Computed values

- Ag$_2$S$_4$SiSr (I222, orthorhombic): r2SCAN directional harmonic mean hole mass ⟨1/m$_h$*⟩⁻¹ 0.426 m_e
- CsAuMnTe2 (Cmme): r2SCANh (remark: not the ground state) computed band gap 2.19 eV
- MgScNi$_4$ intermetallic (F$\bar{4}$3m, cubic): r2SCAN+rVV10 ΔE$_f$ -0.38 eV/atom
- Br$_2$CaI$_4$Th (C2, monoclinic): r2SCAN+D3(BJ) ρ$_{calc}$ 4.652 g cm⁻³, average nearest-neighbor distance 2.964 Å, lattice constant a 7.548 Å, lattice parameter b 12.53 Å, c lattice constant 7.537 Å, angle β between the conventional lattice vectors a and c 109.7 °
- strontium magnesium fluoride SrMg$_2$F$_6$ (P$\bar{3}$1m, trigonal): LDA directional harmonic mean hole mass ⟨1/m$_h$*⟩⁻¹ 5.127 m_e, Voigt–Reuss–Hill shear modulus 34.12 GPa, isotropic Young's modulus in the Voigt–Reuss–Hill (VRH) scheme 89.65 GPa, elastic stiffness coefficient c$_{11}$ 132.7 GPa, elastic stiffness coefficient c$_{12}$ 64.14 GPa
- vanadium tantalum carbide VTaC (P2$_1$/m, monoclinic), with the lattice vectors of TiTaC: PBEsol electron-phonon coupling strength λ 0.209, electronic mean free path at room temperature 7.736 nm
- KVOBr3Cl (P1), +1.5% biaxial strain in the (001) plane: r2SCAN (remark: doubtful) mean electronic dielectric constant ε$_∞$ 3.917, n$_{avg}$ (long-wavelength limit, mean over directions) 1.979
- Au3AgCu2 (P4/mmm): HLE17 computed band gap 0.00 eV
- ScZr$_3$ intermetallic (Pmm2, orthorhombic), with the lattice vectors of YZr$_3$: LDA (VWN) (remark: doubtful: the average over energy may be far from the value at the Fermi level itself, and can even change the other way) near-Fermi-level density of states (DOS, window half-width ≈ 0.2 eV) 1.048 states/eV per atom, Fermi-surface average of v$_F$ 2.322 10⁵ m/s
- AsBBi$_3$Ga$_3$ (Cm, monoclinic): PET-OMAD-S (machine-learned potential) bulk elastic modulus 52 GPa
- Co$_7$Cu intermetallic (Fm$\bar{3}$m, cubic): PET-OMat-S (machine-learned potential) softest optical mode frequency at q = 0 (negative if unstable) 99.10 cm-1
- A15 Mo$_3$Pt: MACE-MPA-0 (machine-learned potential) ΔE$_f$ -0.13 eV/atom
- B$_2$PSb (P$\bar{4}$m2, tetragonal), sheared by +2.25% between the [110] and [001] axes: PET-MAD-S 1.6 (machine-learned potential) mean phonon thermal conductivity κ$_{ph}$ at a temperature of 300 K 178.5 W/m-K, phonon thermal conductivity κ$_{ph}$ in the plane normal to c at room temperature 193.4 W/m-K, lattice thermal conductivity in the c direction at room temperature 148.8 W/m-K, average lattice thermal conductivity of the isotopically pure crystal at room temperature 230.2 W/m-K
- InAl2NAs2 (Imm2): HISS+SOC computed band gap 1.21 eV
- La7In (Fm-3m), +4.5% uniaxial strain along [110], other dimensions held: HISS computed band gap 0.00 eV
- barium gold silicide Ba$_2$Au$_3$Si (Pmm2, orthorhombic): PBEsol mean atomic volume 26.7 Å3/atom
- AsGa$_2$Sb (R$\bar{3}$m, rhombohedral): PBEsol bulk elastic modulus 72 GPa
- rubidium potassium beryllium arsenide Rb$_2$K$_2$BeAs$_2$ (R$\bar{3}$m, rhombohedral): PET-OMAD-S (machine-learned potential) ΔE$_f$ -0.37 eV/atom
- Mg3Au2Zn (Cmmm): MS-PBEl near-Fermi-level density of states (DOS, window half-width ≈ 0.2 eV) 0.278 states/eV per atom
- Pb3CdSe2Te2 (R3m): PBEsol mean atomic volume 29.1 Å3/atom
- Pd$_2$AuZn intermetallic (Cmmm, orthorhombic): vdW-DF3-opt1 mean atomic volume 14.9 Å3/atom
- scandium indium nitride Sc$_4$In$_3$N$_7$ (R3m, rhombohedral): r2SCAN+rVV10 computed min. direct gap 1.737 eV
- Ge7Si5C2 (R3m): optB88-vdW mean atomic volume 19.4 Å3/atom
- lithium barium indium antimonide LiBaInSb$_2$ (I$\bar{4}$m2, tetragonal): PBEsol Voigt–Reuss–Hill shear modulus 17.04 GPa, isotropic Young's modulus in the Voigt–Reuss–Hill (VRH) scheme 44.41 GPa, elastic stiffness coefficient c$_{11}$ 73.35 GPa, elastic stiffness coefficient c$_{12}$ 13.58 GPa, elastic stiffness coefficient c$_{13}$ 26.48 GPa, elastic stiffness coefficient c$_{33}$ 58.76 GPa
- HfIrGa intermetallic (F$\bar{4}$3m, cubic): PBEsol near-Fermi-level density of states (DOS, window half-width ≈ 0.2 eV) 1.608 states/eV per atom, Fermi-surface average of v$_F$ 2.284 10⁵ m/s
- Rh$_3$Pt$_3$Au$_2$Zn$_4$ intermetallic (I4/mmm, tetragonal): PBEsol near-Fermi-level density of states (DOS, window half-width ≈ 0.4 eV) 0.719 states/eV per atom, Voigt–Reuss–Hill shear modulus 58.25 GPa, isotropic Young's modulus in the Voigt–Reuss–Hill (VRH) scheme 159.8 GPa, highest Gamma-point phonon wavenumber of the calculated cell 245.9 cm-1, enthalpy of mixing ΔH$_{mix}$ from the P4/mmm end members Pt$_3$AuZn$_2$ and Rh$_3$AuZn$_2$ -10.96 meV/atom, ν$_{VRH}$ 0.372
- niobium nickel silicide NbNi$_2$Si$_2$ (I4/mmm, tetragonal): PBEsol (remark: without LO-TO splitting) highest Γ-point phonon frequency 552 cm-1
- indium aluminum gallium telluride In$_2$AlGaTe$_4$ (Cm, monoclinic): LDA computed band gap 0.00 eV
- B$_2$NaNbO$_6$ (R$\bar{3}$, rhombohedral): r2SCAN (remark: without LO-TO splitting) highest Γ-point phonon frequency 1222 cm-1
- ZnSnCl6 (R-3): PET-MAD-S 1.6+D3(BJ) (machine-learned potential) ΔE$_f$ -1.21 eV/atom
- W4MoC4 (I4/m): PBEsol+DMFT largest long-lived d-shell local moment in the paramagnetic state 0.102 μ_B, largest instantaneous d-shell magnetic moment 1.726 μ_B, quasiparticle mass renormalisation 1.022
- cadmium lead sulfide CdPb$_2$S$_3$ (Immm, orthorhombic): WC mean atomic volume 24.0 Å3/atom